Computed values

Formula  Case  Theory  Remark  E$_{sol}$ (from h-La$_2$O$_3$, releasing m-HfO$_2$) [eV per La]  Doping-induced change in vacuum-level offset (absolute value) [eV]
unsupported 6-cation-layer (010) slab cleaved from ferroelectric o-Hf$_{0.5}$Zr$_{0.5}$O$_2$ (Pca21)  polar axis c, Hf and Zr in alternate planes, 2×1 cell, bare, doped with 2 La for Hf and 1 O vacancy per 53 Å² cell, dopants in the middle layers  r2SCAN on r2SCAN+rVV10 geometries  not checked against measurements; the doped film is only metastable  0.081  0.67